DFT results

Sc2LaNO2 (space group P-3m1), neutral vacant nitrogen site, pure-element reservoirs, 24-atom supercell / DFT-HSE06 (remark: doubtful: it includes the strain energy of another functional's geometry) / formation energy 4.8 eV